First-principles data

the sodium cesium niobium oxide Na<sub>2</sub>CsNbO<sub>4</sub> (space group I-42m) (-3% biaxial strain in the (001) plane, other dimensions held) was studied in r²SCAN+D3(BJ), where its static dielectric constant ε<sub>0</sub> equals 5.9.
the zinc indium tin oxide ZnIn<sub>2</sub>SnO<sub>6</sub> (space group R3) (+1.2% uniaxial strain along [0001]) was studied in r2SCAN meta-GGA, where its static dielectric constant ε<sub>0</sub> equals 13.6.
Within DFT (PBEsol), SnO2 (space group C2/m) (remark: doubtful) is found to have a static dielectric constant ε<sub>0</sub> of 12.5. Measurements on SnO2 (P42/mnm) find a static permittivity of 9 (ceramic).
LiICl<sub>2</sub> (space group P6<sub>3</sub>/mmc) was studied in PBEsol+D4 (remark: doubtful), where its static dielectric constant ε<sub>0</sub> equals 11.2.
the barium lanthanum niobium oxide Ba<sub>2</sub>LaNbO<sub>6</sub> (space group R-3) was studied in r2SCAN meta-GGA, where its static dielectric constant ε<sub>0</sub> equals 60.1. As measured, Ba2LaNbO6 (phase not stated) has a static permittivity of 37.4 (ceramic, at 7.2 GHz).
Within DFT (PBEsol), cesium hexachloroantimonate (CsSbCl<sub>6</sub>) (space group R-3) is found to have a static dielectric constant ε<sub>0</sub> of 6.5.
the calcium aluminum indium oxide Ca<sub>2</sub>Al<sub>3</sub>InO<sub>8</sub> (space group Pm) was studied in DFT (PBEsol), where its static dielectric constant ε<sub>0</sub> equals 12.2.
the potassium lithium thorium oxide K<sub>2</sub>Li<sub>2</sub>ThO<sub>4</sub> (space group C2/m) (-2.25% biaxial strain in the (001) plane) was studied in DFT (PBEsol), where its static dielectric constant ε<sub>0</sub> equals 9.9.
Within DFT (PBEsol), Cs2KI3 (space group P-3m1) is found to have a static dielectric constant ε<sub>0</sub> of 5.6.
Within DFT (PBEsol), Mg<sub>4</sub>Na<sub>2</sub>Cs<sub>2</sub>SbAs<sub>3</sub> (space group I4mm) (-1.2% biaxial strain in the (001) plane) (remark: doubtful) is found to have a static dielectric constant ε<sub>0</sub> of 13.2.
beryllium peroxide (BeO<sub>2</sub>) (space group Pa-3) was studied in r2SCAN meta-GGA, where its static dielectric constant ε<sub>0</sub> equals 15.2.
Nb<sub>2</sub>Li<sub>2</sub>Se<sub>3</sub>S (space group P3m1) was studied in DFT (PBEsol) (remark: doubtful), where its static dielectric constant ε<sub>0</sub> equals 16.0.
Within DFT (PBEsol), ZnMgGeS<sub>4</sub> (space group I-4) (+1.2% uniaxial strain along [110]) is found to have a static dielectric constant ε<sub>0</sub> of 8.8.
the lanthanum yttrium molybdenum nitride LaYMo<sub>2</sub>N<sub>6</sub> (space group Pm) (+2.4% uniaxial strain along [001]) was studied in DFT (PBEsol) (remark: doubtful), where its static dielectric constant ε<sub>0</sub> equals 25.3.
wolframite indium tantalate (-0.5% uniaxial strain along [010]) was studied in DFT (PBEsol), where its static dielectric constant ε<sub>0</sub> equals 18.1.
the cesium lutetium oxide CsLuO<sub>2</sub> (space group P6<sub>3</sub>/mmc) was studied in DFT (PBEsol), where its static dielectric constant ε<sub>0</sub> equals 18.3.
the zinc aluminum bismuth oxide Zn<sub>2</sub>AlBiO<sub>6</sub> (space group R3) (-1% biaxial strain in the (11-20) plane) was studied in r2SCAN meta-GGA, where its static dielectric constant ε<sub>0</sub> equals 15.0.
Li5H4F (space group R-3m) was studied in r²SCAN+D3(BJ), where its static dielectric constant ε<sub>0</sub> equals 11.0.
the barium hafnium lead oxide Ba<sub>4</sub>Hf<sub>3</sub>PbO<sub>12</sub> (space group P4/mmm) was studied in DFT (PBEsol), where its static dielectric constant ε<sub>0</sub> equals 52.2.
Cs2PbBr2At2 (space group I4/mmm) (at 1.5 GPa) was studied in r2SCAN meta-GGA, where its static dielectric constant ε<sub>0</sub> equals 9.5.
In2AsPSe8 (space group P1) was studied in r²SCAN+D3(BJ) (remark: doubtful), where its static dielectric constant ε<sub>0</sub> equals 9.6.
CdZn3S4 (space group Amm2) (+1.6% biaxial strain in the (001) plane, other dimensions held) was studied in DFT (PBEsol), where its static dielectric constant ε<sub>0</sub> equals 9.8.
Within r2SCAN meta-GGA, Ag<sub>2</sub>Y<sub>2</sub>TeSe<sub>3</sub> (space group Cm) (remark: doubtful) is found to have a static dielectric constant ε<sub>0</sub> of 17.8.
Within DFT (PBEsol), Ba<sub>3</sub>B<sub>2</sub>Sn<sub>3</sub>O<sub>12</sub> (space group P-62m) is found to have a static dielectric constant ε<sub>0</sub> of 14.5.
MgCd4S5 (space group Imm2) was studied in r2SCAN meta-GGA, where its static dielectric constant ε<sub>0</sub> equals 8.4.
Within DFT (PBEsol), ordered Cs₁.₅Rb₀.₅LiP (space group #6) (+3% uniaxial strain along [100], other dimensions held) (remark: doubtful) is found to have a static dielectric constant ε<sub>0</sub> of 15.8.
Tl<sub>4</sub>NaBr<sub>3</sub>I<sub>2</sub> (space group C2/m) was studied in DFT (PBEsol), where its static dielectric constant ε<sub>0</sub> equals 15.7.
Within r2SCAN meta-GGA, LaAlSe2 (space group P21/m) is found to have a static dielectric constant ε<sub>0</sub> of 32.3.
Within r2SCAN meta-GGA, Al<sub>5</sub>N<sub>2</sub>P<sub>2</sub>As (space group Imm2) is found to have a static dielectric constant ε<sub>0</sub> of 11.3.
Within DFT (PBEsol), CdCaSrAsSb (space group Cmc2<sub>1</sub>) (remark: doubtful) is found to have a static dielectric constant ε<sub>0</sub> of 18.1.
InAl6N7 (space group R3m) was studied in r2SCAN meta-GGA, where its static dielectric constant ε<sub>0</sub> equals 8.7.
Within DFT (PBEsol), CaSiN2 (space group I-42d) is found to have a static dielectric constant ε<sub>0</sub> of 14.9.